Formula & Space group & System & Theory & γ$_{surf}$ [J/m2] \\
\hline
CaNNiP & P4/nmm, No. 129 & (100)-oriented surface, 5.4 Å thick & r²SCAN+rVV10 & 1.60 \\
CoPt & R3m, No. 160 & (11$\bar{2}$0)-oriented surface, 5.3 Å thick & r2SCAN & 2.04 \\